BiCa4NSb (#107) by r2SCAN+rVV10 => reflectance (450 nm) 26 %, reflectance (550 nm) 17 %, reflectance (633 nm) 11 %, reflectance (650 nm) 9 %
AlIr2LaY (#44) by r²SCAN => reflectance (450 nm) 44 %, reflectance (550 nm) 42 %, reflectance (633 nm) 49 %, reflectance (650 nm) 51 %
Ni6Zn5Ga (P2/m) by r²SCAN => reflectance (450 nm) 42 %, reflectance (550 nm) 56 %, reflectance (633 nm) 63 %, reflectance (650 nm) 63 %
MgZrRhIr (F-43m) by r²SCAN => reflectance (450 nm) 38 %, reflectance (550 nm) 47 %, reflectance (633 nm) 54 %, reflectance (650 nm) 55 %